{"formula": "rhombohedral Co4Mn3", "sg": "R-3m", "xc": "r2SCAN", "density of states within about 0.2 eV of the Fermi energy [states/eV per atom]": 1.551}
{"formula": "Mg3Y4Ag", "sg": "P4/mmm", "case": "-1% biaxial strain in the (110) plane", "xc": "r2SCAN", "density of states within about 0.2 eV of the Fermi energy [states/eV per atom]": 0.965, "energy relative to the unstrained structure [meV/atom]": 1.698, "average in-plane stress (σxx + σyy)/2 (tensile > 0) [GPa]": -1.086}
{"formula": "rhombohedral CuScSeTe", "sg": "R3m", "case": "lattice parameters set to CuGaSeTe values", "xc": "MN12-L", "density of states within about 0.2 eV of the Fermi energy [states/eV per atom]": 0.331}
{"formula": "tetragonal Ca5Au4Tl", "sg": "P4/mmm", "xc": "WC", "density of states within about 0.2 eV of the Fermi energy [states/eV per atom]": 0.654}
{"formula": "orthorhombic Co2PtPdNi4", "sg": "Pmm2", "xc": "WC", "density of states within about 0.2 eV of the Fermi energy [states/eV per atom]": 1.476, "electron spin polarization in an energy window around EF [%]": -76.01, "largest atomic spin magnetic moment [μ_B]": 1.854}
{"formula": "orthorhombic Cu2GeSTe2", "sg": "Imm2", "case": "+2.25% shear deformation between [100] and [010]", "xc": "HSE06", "density of states within about 0.2 eV of the Fermi energy [states/eV per atom]": 0.127, "energy relative to the unstrained structure [meV/atom]": 0.734, "shear stress [GPa]": 0.438}
{"formula": "hexagonal CoNi3SiGe", "sg": "P-6m2", "xc": "MGGAC", "density of states within about 0.2 eV of the Fermi energy [states/eV per atom]": 0.624}
{"formula": "rhombohedral NbAu4", "sg": "R-3m", "xc": "r²SCAN+rVV10", "density of states within about 0.2 eV of the Fermi energy [states/eV per atom]": 0.464}
{"formula": "Cu2PbSe2Te", "sg": "Imm2", "xc": "HSE06", "density of states within about 0.2 eV of the Fermi energy [states/eV per atom]": 0.267}
{"formula": "tetragonal Y2AuPd3", "sg": "P4mm", "case": "under uniaxial strain of +1.5% in the [100] direction, other dimensions fixed", "xc": "HISS", "remark": "doubtful", "density of states within about 0.2 eV of the Fermi energy [states/eV per atom]": 0.302}
{"formula": "orthorhombic Co3Pt3NiSn", "sg": "Amm2", "xc": "r2SCAN", "remark": "doubtful", "density of states within about 0.2 eV of the Fermi energy [states/eV per atom]": 0.707}
{"formula": "tetragonal Mn4NiGa5", "sg": "P4/mmm", "xc": "LAK", "density of states within about 0.2 eV of the Fermi energy [states/eV per atom]": 0.530, "electron spin polarization in an energy window around EF [%]": -6.24, "largest atomic spin magnetic moment [μ_B]": 3.361}
{"formula": "tetragonal Cd2CoPtN", "sg": "P4/mmm", "xc": "WC", "density of states within about 0.2 eV of the Fermi energy [states/eV per atom]": 0.444}
{"formula": "tetragonal ScNi5In2", "sg": "I4/mmm", "case": "lattice parameters set to ScPd5In2 values", "xc": "PBEsol", "density of states within about 0.2 eV of the Fermi energy [states/eV per atom]": 0.718}
{"formula": "CaNi2Ga", "sg": "P63/mmc", "case": "on the lattice of LaNi2Ga", "xc": "HSE06", "density of states within about 0.2 eV of the Fermi energy [states/eV per atom]": 0.519}
{"formula": "tetragonal IrRh6In", "sg": "P4/mmm", "xc": "rev-vdW-DF2", "density of states within about 0.2 eV of the Fermi energy [states/eV per atom]": 0.906}